Calculated properties

Q: What does PET-MAD-S 1.6 (machine-learned potential) give for ordered Zn0.5Mg0.5Se0.25Te0.75 [R3m] (remark: without LO-TO splitting)?
A: The highest Γ-point phonon frequency is 298 cm-1.

Task: estimate the SevenNet-l3i5 (machine-learned potential) result for BaCdPt2In [F222] (remark: without LO-TO splitting).
Answer: highest Γ-point phonon frequency 135 cm-1